Computed values

| Crystal | Space group | Case | Theory | Remark | Result |
|---|---|---|---|---|---|
| Ba2Ir3O8 | R-3m | gap: HSE06, wavelength: 248, period: 100, width: 30, height: 150 | Meep, on r²SCAN | - | wire grid polarizer contrast ratio at 248 nm 18.3 dB; WGP transmittance at 248 nm 55 % |
| Ba3Fe2O6 | I4/mmm | - | Meep, on r²SCAN with the gap of HSE06 | - | wire grid polarizer contrast ratio at 248 nm 18.9 dB |
| SrRuO4 | I41/a | - | Meep, on r²SCAN with the gap of HSE06 | - | wire grid polarizer contrast ratio at 248 nm 18.8 dB; WGP transmittance at 248 nm 52 % |
| SrAgAs | P63/mmc | - | Meep, on r²SCAN with the gap of HSE06 | - | wire grid polarizer contrast ratio at 248 nm 26.3 dB; WGP transmittance at 248 nm 44 % |
| Hf2NbC3 | P-3m1 | gap: HSE06, wavelength: 248, period: 100, width: 30, height: 150 | an index that was given by hand | with an index that was given by hand | wire grid polarizer contrast ratio at 248 nm 41.7 dB; WGP transmittance at 248 nm 39 %; film RI at 248 nm 3.13; film extinction coefficient at 248 nm 2.19 |
| Sc8As4S3 | C2/m | gap: HSE06, wavelength: 248, period: 100, width: 30, height: 150 | an index that was given by hand | with an index that was given by hand | wire grid polarizer contrast ratio at 248 nm 26.3 dB; film RI at 248 nm 2.08; film extinction coefficient at 248 nm 1.56 |
| Mg3PtCu2 | P-3m1 | - | Meep, on r²SCAN | - | wire grid polarizer contrast ratio at 248 nm 13.5 dB; WGP transmittance at 248 nm 38 % |
| Ba2CuIrO6 | I4/m | gap: own, wavelength: 248, period: 100, width: 30, height: 150 | Meep, on r²SCAN | - | wire grid polarizer contrast ratio at 248 nm 17.7 dB; WGP transmittance at 248 nm 51 % |
| Nd3FeO6 | Cmc21 | - | Meep, on r²SCAN+U with the gap of HSE06 | - | wire grid polarizer contrast ratio at 248 nm 5.1 dB; WGP transmittance at 248 nm 83 % |
| CaMn3Al9 | C2/m | - | Meep, on r²SCAN | - | wire grid polarizer contrast ratio at 248 nm 26.7 dB; WGP transmittance at 248 nm 53 % |
| Sr2FeMoO6 | I4/m | - | Meep, on r²SCAN+U | - | wire grid polarizer contrast ratio at 248 nm 19.1 dB; WGP transmittance at 248 nm 50 % |
| CaPdBi2 | P4/nmm | - | Meep, on r²SCAN | - | wire grid polarizer contrast ratio at 248 nm 21.0 dB; WGP transmittance at 248 nm 43 % |
| GaCrSe3 | Pnma | - | Meep, on r²SCAN with the gap of HSE06 | - | wire grid polarizer contrast ratio at 248 nm 34.2 dB; WGP transmittance at 248 nm 44 % |
| Sb4SeS2 | R-3m | - | Meep, on r²SCAN+D4 | - | wire grid polarizer contrast ratio at 248 nm 22.2 dB; WGP transmittance at 248 nm 51 % |
| AgHgAsO4 | Fdd2 | gap: own, wavelength: 248, period: 100, width: 30, height: 150 | Meep, on r²SCAN | - | wire grid polarizer contrast ratio at 248 nm 10.3 dB; WGP transmittance at 248 nm 63 % |
| CaCu4As2 | R-3m | - | Meep, on r²SCAN+rVV10 | - | wire grid polarizer contrast ratio at 248 nm 27.3 dB; WGP transmittance at 248 nm 44 % |
| CaHg2Cd | Fm-3m | - | Meep, on r²SCAN+rVV10 | - | wire grid polarizer contrast ratio at 248 nm 14.1 dB; WGP transmittance at 248 nm 43 % |
| α-MnMoO4 | C2/m | gap: HSE06, wavelength: 248, period: 100, width: 30, height: 150 | Meep, on r²SCAN+U with the gap of HSE06 | - | wire grid polarizer contrast ratio at 248 nm 3.2 dB; WGP transmittance at 248 nm 89 % |
| MgGa5O8 | F-43m | - | Meep, on r²SCAN | - | wire grid polarizer contrast ratio at 248 nm 0.6 dB; WGP transmittance at 248 nm 97 % |
| BiScTe2 | R-3m | - | Meep, on r²SCAN+rVV10 | - | wire grid polarizer contrast ratio at 248 nm 23.2 dB; WGP transmittance at 248 nm 44 % |
| SrV2O5 | Pmmn | - | Meep, on r²SCAN with the gap of HSE06 | - | wire grid polarizer contrast ratio at 248 nm 4.2 dB; WGP transmittance at 248 nm 79 % |
| KHgSb | P63/mmc | - | Meep, on r²SCAN+rVV10 | - | wire grid polarizer contrast ratio at 248 nm 14.4 dB; WGP transmittance at 248 nm 39 % |
| KSrBi2O6 | I-42m | - | Meep, on r²SCAN | - | wire grid polarizer contrast ratio at 248 nm 15.0 dB; WGP transmittance at 248 nm 53 % |
| Ho4PtCu3 | Im-3m | - | Meep, on r²SCAN | - | wire grid polarizer contrast ratio at 248 nm 33.4 dB; WGP transmittance at 248 nm 44 % |